Calculated properties

VMoCl6 in R-3 by r2SCAN+U -> V/N 22.3 A^3/atom
CsAgMgI4 in I222 by r²SCAN -> V/N 45.7 A^3/atom
Hf3Ta2Si3C in P63/mcm by r²SCAN -> V/N 15.5 A^3/atom
Ag3F2 in R-3 by HSE -> V/N 17.3 A^3/atom
Rb3I2 in R-3m by r2SCAN+rVV10 -> V/N 58.5 A^3/atom
RbSrSb in P4/nmm by GGA-PBE -> V/N 46.6 A^3/atom
LiTi3C2 in P6_3/mmc, spin polarization neglected by r²SCAN -> V/N 13.8 A^3/atom
LiEuO2 in P2_1/c by r²SCAN -> V/N 13.8 A^3/atom